{"compound": "ScTa6Nb2 intermetallic", "space_group": "Immm", "method": "LDA", "remark": "doubtful: it includes the strain energy of another functional's geometry", "mixing energy relative to ScNb8 and ScTa8 in the I4/mmm structure [meV/atom]": 5.394}